Q: What does HSE06 hybrid DFT give for a neutral arsenic vacancy (next to 2 Al and 2 In) in triclinic AlAs<sub>2</sub>In<sub>3</sub>Sb<sub>2</sub> (No. 1) (32 atoms per supercell, pure elements as reference) (remark: doubtful: it includes the strain energy of another functional's geometry)?
A: The E<sub>form</sub> is 3.40 eV.

Task: estimate the EAM (force field) result for Pt3AuPd2Cu6 (I4mm) (remark: doubtful: it relaxed to a cell whose proportions differ from the given one's by over 8%).
Answer: polycrystalline shear wave velocity 1.814 km/s and θ<sub>D</sub> from elastic constants 257.5 K

Task: estimate the HSE06 hybrid DFT result for a neutral palladium vacancy (4-fold site) in tetragonal Ca<sub>2</sub>Ge<sub>4</sub>Pd<sub>3</sub>Rh (No. 115) (40 atoms per supercell, pure elements as reference) (remark: doubtful: it includes the strain energy of another functional's geometry).
Answer: E<sub>form</sub> 1.91 eV

Q: What does BEEF-vdW give for a (100)-oriented surface of tetragonal GePrRu (No. 129) (slab thickness = 4.2 Å)?
A: The workfunction is 3.72 eV.

Task: estimate the DFT (PBEsol) result for mercury on the zinc site (site 3 of 6) in trigonal Mg<sub>2</sub>S<sub>5</sub>Se<sub>3</sub>Zn<sub>6</sub> (No. 156) (1/18 substitution).
Answer: substitution energy E<sub>sub</sub> 1.11 eV

Q: What does r2SCAN meta-GGA give for orthorhombic AgCoF<sub>4</sub> (No. 65) (remark: not the ground state)?
A: The total magnetic moment per atom is 0.67 μB/atom.

Q: What does HSE06 hybrid DFT give for a neutral cadmium vacancy (site 2 of 3) in trigonal Cd<sub>3</sub>HgTe<sub>4</sub> (No. 156) (32 atoms per supercell, pure elements as reference) (remark: doubtful: it includes the strain energy of another functional's geometry)?
A: The E<sub>form</sub> is 3.33 eV.

Q: What does HSEsol give for Fr2GeP2 (Ibam)?
A: The computed width of the largest electronic gap close to E<sub>F</sub> is 1.718 eV, the computed energy separation between the highest filled and lowest empty states is 1.718 eV, the G<sub>VRH</sub> is 8.68 GPa, the modulus of elasticity (Hill average) is 22.68 GPa and the isotropic Poisson ratio (VRH) is 0.307.

Q: What does DD-r2SCANH give for a neutral sulfur vacancy (next to 1 Cu, 1 Ge and 2 Ir) in orthorhombic CuGeIrS<sub>4</sub> (No. 74) (supercell of 28 atoms)?
A: The computed width of the largest electronic gap close to E<sub>F</sub> is 1.089 eV and the computed energy separation between the highest filled and lowest empty states is 1.089 eV.

Task: estimate the HLE16 result for monoclinic Al<sub>4</sub>AsGa<sub>4</sub>Sb<sub>7</sub> (No. 8).
Answer: computed width of the largest electronic gap close to E<sub>F</sub> 0.549 eV and computed energy separation between the highest filled and lowest empty states 0.549 eV

Q: What does r2SCAN meta-GGA give for a (10-10)-oriented surface of trigonal AlMn<sub>2</sub>O<sub>6</sub> (No. 162) (slab thickness = 8.1 Å)?
A: The total magnetic moment per atom is 0.56 μB/atom.

Task: estimate the WC result for Sb4SiSe8 (F-43m).
Answer: formation energy per atom -0.25 eV atom⁻¹

Task: estimate the HSE06 hybrid DFT result for a neutral gold vacancy (site 4 of 4) in trigonal AgAu<sub>4</sub>Cu<sub>2</sub>Sn<sub>5</sub> (No. 156) (36 atoms per supercell, pure elements as reference) (remark: doubtful: it includes the strain energy of another functional's geometry).
Answer: E<sub>form</sub> 0.74 eV

Task: estimate the DFT (PBEsol) result for tetragonal NbRu<sub>5</sub>Si<sub>4</sub> (No. 123).
Answer: softest optical mode frequency at q = 0 (negative if unstable) 37.92 cm⁻¹

Q: What does MS-B86bl give for Ge2SbPTe6 (Pm)?
A: The mean density of states in a window of roughly ±0.4 eV centred on E<sub>F</sub> is 0.466 states/eV per atom.

Q: What does HSE06+BSE give for a sheet of Mg2SeI2 (R-3m) (1 layer)?
A: The lowest direct exciton binding energy is 0.665 eV and the spectral position of the lowest-energy bright exciton is 3.285 eV.

Task: estimate the mBJ result for arsenic on the selenium site in tetragonal OSeZn<sub>2</sub> (No. 122) (1/8 substitution).
Answer: net μ<sub>spin</sub> per cell 1 μB and maximum spin magnetic moment on a single atom 0.338 μB

Q: What does HSE06 hybrid DFT give for hydrogen on the oxygen site (site 1 of 4) in orthorhombic GaLa<sub>3</sub>O<sub>6</sub> (No. 36) (1/24 substitution)?
A: The a is 9.383 angstrom, the b-axis length is 11.80 angstrom, the lattice constant c is 5.692 angstrom, the average distance from the dopant site to its nearest neighbor is 2.134 angstrom and the volumetric strain based on volume per atom is 0.206 %.

Q: What does HSE06 hybrid DFT give for monoclinic Br<sub>4</sub>Cl<sub>2</sub>HfIn<sub>2</sub> (No. 12)?
A: The formation energy per atom is -1.37 eV atom⁻¹.

Task: estimate the HISS result for a (11-20)-oriented surface of trigonal F<sub>6</sub>GaNiTl (No. 149) (slab thickness = 10.4 Å).
Answer: maximum spin magnetic moment on a single atom 1.818 μB

Task: estimate the optB86b-vdW result for a (110)-oriented surface of tetragonal Au<sub>2</sub>IrMg<sub>3</sub> (No. 123) (slab thickness = 8.8 Å).
Answer: workfunction 4.35 eV

Q: What does HSE06 hybrid DFT give for trigonal AgAl<sub>3</sub>Cu (No. 164)?
A: The computed band gap is 0.00 eV.

Q: What does MS-B86bl give for chromium on the tantalum site in 1T-tantalum disulfide (dopant: Cr, 25%)?
A: The mean density of states in a window of roughly ±0.4 eV centred on E<sub>F</sub> is 0.311 states/eV per atom, the near-E<sub>F</sub> spin polarization is -8.59 %, the net μ<sub>spin</sub> per cell is 2.556 μB and the maximum spin magnetic moment on a single atom is 2.720 μB.

Q: What does vdW-DF3-opt2 give for a (100)-oriented surface of orthorhombic Au<sub>3</sub>Cu<sub>2</sub>Pd<sub>3</sub> (No. 71) (slab thickness = 3.9 Å)?
A: The workfunction is 5.36 eV.

Task: estimate the HSE06 hybrid DFT result for a (010)-oriented surface of orthorhombic CuMg<sub>2</sub>Y<sub>2</sub> (No. 72) (slab thickness = 13.5 Å).
Answer: computed band gap 0.00 eV

Q: What does HSE06 hybrid DFT give for WMo3Se6Te2 (P-6m2)?
A: The computed width of the largest electronic gap close to E<sub>F</sub> is 0.984 eV and the computed energy separation between the highest filled and lowest empty states is 0.984 eV.

Task: estimate the DFT (PBEsol) result for orthorhombic cobalt phosphoselenide (No. 29).
Answer: CBM effective mass 1.48 m₀

Q: What does HSE06 hybrid DFT give for a neutral sulfur vacancy (site 3 of 5) in rhombohedral Cd<sub>4</sub>S<sub>5</sub>Te<sub>2</sub>Zn<sub>3</sub> (No. 160) (supercell of 42 atoms)?
A: The computed energy separation between the highest filled and lowest empty states is 0.133 eV.

Task: estimate the DD-r2SCANH result for nickel on the copper site (2-fold site) in triclinic copper antimony disulfide (No. 2) (1/8 substitution).
Answer: computed width of the largest electronic gap close to E<sub>F</sub> 1.088 eV, computed energy separation between the highest filled and lowest empty states 1.088 eV, net μ<sub>spin</sub> per cell 1 μB and maximum spin magnetic moment on a single atom 0.861 μB
In experiments on undoped CuSbS2 (Pnma), the band gap is 1.5 eV.

Task: estimate the DFT-LDA result for a neutral Hg-on-Se antisite (next to 1 Mg and 3 Zn) in MgHgZnSe3 (P3m1) (24-atom cell, from the pure elements).
Answer: E<sub>form</sub> 2.94 eV

Q: What does HSE06 hybrid DFT give for a (110)-oriented surface of tetragonal Au<sub>5</sub>Cs<sub>4</sub>K (No. 123) (slab thickness = 11.7 Å)?
A: The VBM depth below vacuum is 3.25 eV.

Q: What does PET-OMAD-S (machine-learned potential) give for monoclinic BeHg<sub>2</sub>Te<sub>5</sub>Zn<sub>2</sub> (No. 6)?
A: The G<sub>VRH</sub> is 17.90 GPa, the modulus of elasticity (Hill average) is 47.60 GPa, the maximum phonon frequency at Γ (simulation cell) is 463.3 cm⁻¹, the excess enthalpy over a mechanical mixture of R3m BeZn<sub>4</sub>Te<sub>5</sub> and R3m BeHg<sub>4</sub>Te<sub>5</sub> is 6.635 meV/atom, the isotropic Poisson ratio (VRH) is 0.329 and the speed of sound (longitudinal, polycrystalline) is 3.246 km/s.